formula, symmetry, case, theory, remark, result, lab value
Ni3Ga4Si3, Im-3m, -, r2SCAN, -, net spin moment 0.00 μ_B/atom, -
SnMgCu₂Te₄, I4̄, -, HSE06, -, computed E_g (direct) 0.78 eV, -
GaMn₂B₂, R3̄m, -, BEEF-vdW, -, net spin moment 0.00 μ_B/atom, -
Sc₁₆EuBa₁₅O₄₀, Pm, -, HSE06, -, computed band gap 1.59 eV, -
MgCs₂S₃, Cc, -, HSE06, -, computed E_g (direct) 3.41 eV, -
Zr7N8, Fmm2, -, LDA, -, K_0 241 GPa, -
W₂InCsO₈, P3̄m1, -, r2SCAN, -, ε_elec from r2SCAN 2.69, -
ZnPd₄As, Pnma, -, r2SCAN, -, K_0 156 GPa, -
scheelite-type hafnium germanate, -, -, r²SCAN+rVV10, -, K_0 244 GPa, bulk modulus 242 GPa
ZnYTlS₃(010) surface, Cmcm, -, "HSE06, as a correction to r²SCAN", -, HSE06-calculated ionization energy (IE) 5.02 eV; E_vac − E_C (HSE06) 1.86 eV, -
Ti₂CrN₃, I4/mmm, -, r2SCAN, -, crystal density 5.65 g/cm^3; decomposition energy (negative if stable) 28 meV/atom; atomization energy per atom 6.09 eV per atom; total DOS at the Fermi energy 0.39 per eV per atom, -
Lu4Sn3O12, P-1, carriers: electrons, HSE06, -, "minimum direct CB1–CB2 splitting near the CBM (HSE06, up to 5 eV) 2.20 eV", -
CuErGe, P6₃mc, -, r2SCAN, 4f levels left out, computed band gap 0.00 eV, -
Ag2CdGeS4, Pmn21, -, r²SCAN+rVV10, -, net spin moment 0.00 μ_B/atom, -
Ni7Si16H, R3m, no spin, r2SCAN, -, enthalpy of formation -0.20 eV per atom, -
half-Heusler FeVSb, -, -, r²SCAN+rVV10, -, volume 16.4 Å³/atom, -